First-principles data

When Ge$_2$Si (space group P3m1) is calculated with PBE, the Voigt–Reuss–Hill shear modulus is 53.14 GPa, the Young's modulus (Voigt–Reuss–Hill average) is 127.0 GPa, the C11 is 146.7 GPa, the C12 is 34.64 GPa and the C13 is 26.36 GPa.
We ran rigid-ion Morse (force field) on NiZn$_2$O$_3$ (space group P$\bar{3}$m1) and found that its Voigt–Reuss–Hill shear modulus is 114.5 GPa, its Young's modulus (Voigt–Reuss–Hill average) is 286.5 GPa, its C11 is 347.8 GPa, its C12 is 116.4 GPa, its C13 is 110.9 GPa and its C33 is 353.4 GPa.